Simulation summary

Crystal; Space group; System; Method; Remark; Result
gaseous AsH2(OH)⁺; -; doublet, cation of: hydroxyarsine; ωB97X-D3(BJ); -; "central atom–ligand distance d(As–H) 1.509 Å; d(As–O) 1.708 Å; H–As–H valence angle 112 deg; narrowest H–As–O angle 102 deg; largest angle subtended at As by H and O 110 deg"
isolated neutral Ca–Ti atom pair; -; state: lowest found, energy reference: free atoms; scalar-relativistic MP2; not checked against measurements; "interaction potential at an internuclear distance of 0.25 Å 5373.0 eV; interaction potential at an internuclear distance of 0.3 Å 3529.0 eV; interaction potential at an internuclear distance of 0.35 Å 2406.2 eV; interaction potential at an internuclear distance of 0.4 Å 1686.3 eV; interaction potential at an internuclear distance of 0.45 Å 1216.9 eV; interaction potential at an internuclear distance of 0.5 Å 905.6 eV"
porous organosilicate glass (SiCOH) with two methyl groups to three Si (modelled as Si27C18O45H54); -; one CO2 molecule, at one cell's bottleneck, centred 2.5 Å from the nearest atom of the undisturbed glass, closest contact O to H 2.64 Å; r²SCAN on r²SCAN+rVV10 geometries; "not checked against measurements; the glass is a bond-switching model; one of the path's saddles is unconfirmed, so the barrier may be too low"; "gas permeation barrier, taken as the maximum insertion energy along the easiest path through the glass with respect to the free gas -0.05 eV; diffusion barrier (highest point on the lowest-barrier path through the glass, relative to the lowest-energy site) 0.12 eV"
t-Hf0.5Zr0.5O2:Er (P42/nmc) with 6.25% Er on the cation sublattice and 1.56% charge-compensating V_O on the O sublattice; -; epitaxially strained to the (111) plane of the polar phase at -2% biaxial strain, in its own lowest-energy orientation, single Hf15Zr15Er2O63 SQS; HSE06 on r²SCAN+rVV10 geometries; "not checked against measurements; the tetragonal cell is distorted, and is tetragonal only on average; 4f levels left out"; calculated band gap (counting any defect levels) 5.8 eV
vacancy-compensated Mn-doped Pca2₁ ZrO2, Mn on 6.25% of cation sites and vacancies on 3.12% of O sites; -; fully relaxed Zr30Mn2O62 supercell, one special quasi-random structure; r²SCAN+rVV10; not checked against measurements; "cell length a 5.259 Å; b-axis lattice parameter 5.054 Å; c-axis length 5.109 Å"
Ru; Fm-3m; -; DFT-PBEsol; -; cell length a 3.769 Å
fluorinated MgO(111), with 13.1 bridging F per nm²; -; Al atom (bonded to 3 Cl, and to F of the surface) of intact adsorbed AlCl3, adsorbed at a surface density of 1.09 × 10¹⁴ per cm²; PBEsol ΔSCF on r²SCAN+rVV10 geometries; "its lab check passed, but had no case like this; its calibration, in a metal, may not carry over"; Al 2p3/2 core ionization energy (relative to the vacuum level of the surface with no adsorbate, calibrated using one experimental peak) 80.52 eV
an adlayer of NH on Si-terminated CoSi2(111); -; 1.12 nm² cell; rev-vdW-DF2; the surface itself rearranges; "work function at a coverage of 3.6 per nm² 4.03 eV; Bader net charge per adsorbed species (mean) at 3.6/nm² -1.33 e; work function at a coverage of 9.9 per nm² 3.02 eV; work function at a coverage of 10.8 per nm² 3.17 eV; Bader net charge per adsorbed species (mean) at 10.8/nm² -1.37 e; work function at a coverage of 11.7 per nm² 3.68 eV"
rutile tin dioxide; P42/mnm; Mg_Sn center, charge +1, spin 3/2, about Cs symmetry, nucleus: Sn with 6 O at 2.02 to 2.08 Å, 3.61 Å from the atom with the most spin, mean of 2 alike; DFT-HSE06; "a lower, rearranged state exists; the ground state is unsure; the isotropic part lacks core polarization"; "isotropic ¹¹⁹Sn hyperfine coupling constant A_iso 7.33 MHz; ¹¹⁹Sn dipolar hyperfine coupling T (A∥ = a_iso + 2T) -0.44 MHz"
α-cristobalite SiO2(101) terminated by 4.9 non-geminal single silanol groups per nm²; -; "reaction O-Mo(NtBu)2(NMe2)* + NH3 → O-Mo(NtBu)2(NH2)* + HNMe2 (co-reactant's ligand exchange; following O-H* + Mo(NtBu)2(NMe2)2 → O-Mo(NtBu)2(NMe2)* + HNMe2; the grafted Mo is bonded to one O of the surface), periodic surface cell, 1.63 nm²"; HSE06-D3(BJ)//r²SCAN+rVV10; "r2SCAN+rVV10 missed its lab check on barriers; a higher saddle may lie on the way; a lower path may exist"; "ΔE‡ (from the adsorbed state) 1.22 eV; transition-state energy relative to the separated reactants 0.55 eV; backward barrier from the adsorbed products 0.74 eV"
monoclinic hafnia; -; (C_O + Sr_Hf) complex, charge -1, at a 3-fold site of O, C1 symmetry, local vibrational mode: the only one, mainly a stretch of O-C; DFT-r2SCAN; its lab check passed, but had no case like this; "harmonic vibrational frequency 873 cm-1; harmonic frequency with ¹³C substituted for ¹²C at the defect C atom 849 cm-1; harmonic wavenumber after ¹⁶O → ¹⁸O isotopic substitution of one oxygen atom 1.48 Å from the defect's carbon 863 cm-1"
gas-phase dissociation SiCl2(thf) → SiCl(thf) + Cl; -; thf: tetrahydrofuran; PBE0-D3(BJ)//ωB97X-D3(BJ); not checked against measurements; bond dissociation energy (BDE) at 0 K 4.37 eV
amorphous InGaZnO4; -; "O atom (of a hydroxyl; neighbours Zn at 2.00 Å (which has 5 O), Zn at 2.07 Å (4 O), In at 2.16 Å (6 O); H at 0.994 Å; 0.99 Å from the defect) at interstitial H (charge +1; as a hydroxyl; nearest metals Zn at 2.3 Å, Zn at 2.4 Å, Zn at 2.5 Å, In at 2.5 Å and In at 2.7 Å)"; LAK on r²SCAN geometries; "such values missed their lab check; a learned potential made the glass"; "electric quadrupole coupling constant C_Q of the O-17 nucleus -4.43 MHz; EFG asymmetry parameter η 0.16"
gas-phase dissociative ionization e⁻ + HfCl3(NEt2) → HfCl3⁺ + NEt2 + 2 e⁻; -; -; PBE0-D3(BJ)//ωB97X-D3(BJ); not checked against measurements; 0 K thermochemical limit for the reaction 11.86 eV
exchange reaction CuCl(g) + AlH(CH3)2(g) → CuH(g) + Al(CH3)2Cl(g); -; -; transition-state theory with Eckart tunneling on PW6B95-D3(BJ)//ωB97X-D3(BJ); "not checked against measurements; in ωB97M-V at 300 °C it's limited by collisions, so only an upper bound; overstated, as the saddle lies below the reactants; the pair may be trapped as a complex"; "base-10 logarithm of the limiting high-pressure rate constant k∞ in cm³ molecule⁻¹ s⁻¹ at 100 °C -9.4; base-10 logarithm of the limiting high-pressure rate constant k∞ in cm³ molecule⁻¹ s⁻¹ at 200 °C -9.4; base-10 logarithm of the limiting high-pressure rate constant k∞ in cm³ molecule⁻¹ s⁻¹ at 300 °C -9.3; base-10 logarithm of the limiting high-pressure rate constant k∞ in cm³ molecule⁻¹ s⁻¹ at 400 °C -9.3"
Au_3/θ-TaN(0001) with 1 ML NH occupying the next N sites; -; lowest-energy structure found, unreacted with the surface; DFT-PBEsol; "the same calculation in r2SCAN+rVV10 missed its lab check; an idealized termination"; "energy gain per atom on clustering of isolated adatoms (positive if clustering is favourable) 0.76 eV; E_(N−1) + E1 − EN (adsorbed clusters and isolated adatom) 1.15 eV; energy per atom relative to the bulk metal 1.62 eV; cohesive energy per atom of the adsorbed cluster, including its bonding to the surface, vs. free atoms (positive = bound) 2.12 eV"
Ir; Fm-3m; free-standing 1.11 nm thick (111) film, 5 atomic layers, with 7.8 Cl atoms/nm² adsorbed in an ordered layer on the top face; DFT-r2SCAN; -; "optimized spacing between layers 1 and 2, counted from the top surface 2.185 Å; optimized spacing between layers 2 and 3, counted from the top surface 2.228 Å; optimized spacing between layers 3 and 4, counted from the top surface 2.216 Å"
aqueous cleavage of the Hf-O bond of Hf(OH)3-OTi(OH)3 (a cluster model of doped or mixed HfO2) by H3PO4; -; pathway other than the lowest located, new ligand first coordinates at the metal center, 3 additional waters treated explicitly, 1 molar etchant; LC-ωPBE-D3(BJ)/SMD//B3LYP-D4; "this method missed its lab check; rough, as a constrained structure stands in for a saddle; the metal has fewer neighbors than in many solids, so may react far more easily than its film; the metal may hold too few waters; ωB97M-V's barriers on metals are below measured ones; forms with a further bridge, which can be much lower, were left out"; activation free energy at 25 °C (largest rise from the reactants or any earlier minimum) 83.7 kJ mol⁻¹
scission of surface-bound Mo(CH3)Cl into surface-bound MoCl and CH3 on Mo(321); -; -; rev-vdW-DF2; -; "molybdenum-carbon distance in the activated complex (bond being broken) 2.91 Å; magnitude of the imaginary frequency at the transition state in the rigid-slab approximation 128 cm-1; net adsorbate charge at the transition state from Bader analysis -0.94 e; change in forward activation energy on including zero-point energy -0.01 eV"
gas-phase dissociation Te(tBu)⁺ → Te⁺ + tBu; -; -; ωB97M-V//ωB97X-D3(BJ); not checked against measurements; reaction energy for dissociation at 0 K 3.00 eV
gas-phase abstraction pathway from SiH2Cl2 + CF3 to SiHCl2 + CHF3; -; -; PW6B95-D3(BJ)//ωB97X-D3(BJ); the same calculation in ωB97M-V missed its lab check on activation energies; activation enthalpy at 298 K relative to the separated reactants on the doublet surface 14.0 kJ mol⁻¹
a-InGaZnO (In:Ga:Zn = 5:1:3); -; "O atom (bonded to 1 In, 1 Ga and 2 Zn; 3.85 Å from the defect) at interstitial H (charge -1; as H on metal; nearest metals In at 2.0 Å, In at 2.1 Å, In at 2.3 Å, Zn at 2.8 Å and Ga at 3.4 Å)"; LAK on r²SCAN geometries; "such values missed their lab check; a learned potential made the glass; usually not the lowest form at this charge"; electric quadrupole coupling constant C_Q of the O-17 nucleus 1.82 MHz
amorphous Si3N4 with 4.3 NH2 and 4.3 NH per nm²; -; 1-octanethiol adsorbed, 2.33 nm² cell, gas at 10 Pa; transition-state theory on optB88-vdW//r²SCAN+rVV10; "not checked against measurements; one patch of a glass that a learned potential made; the slab has a lower form"; log10 of the equilibrium site occupancy (fraction of sites) by the intact molecule at 250 °C, neglecting reactions -4.1
wet-etch step in which aqueous HF2⁻ breaks the Si-Ge bond of the SiGe cluster model Si(OH)3-GeH3; -; 1 M etchant, 3 more waters treated explicitly, associative channel; ωB97M-V/SMD//B3LYP-D4; this method missed its lab check; "Gibbs free energy of association of the separated reactants into the reactant complex at 25 °C 10.5 kJ mol⁻¹; G_rel of the Si–F bond-forming, H-transfer transition state TS1 (25 °C, zero at separated reactants) 40.2 kJ mol⁻¹; ΔG(INT1, adduct) at 25 °C relative to separated reactants 29.0 kJ mol⁻¹; G(TS2) − G(separated reactants) for Si–Ge bond breaking with H transfer at 25 °C 38.3 kJ mol⁻¹; Gibbs free energy of the second intermediate (bond cleaved, new group on the central atom) relative to the separated reactants at 25 °C 16.6 kJ mol⁻¹; G_rel of the product complex (25 °C, reference: infinitely separated reactants) -99.5 kJ mol⁻¹"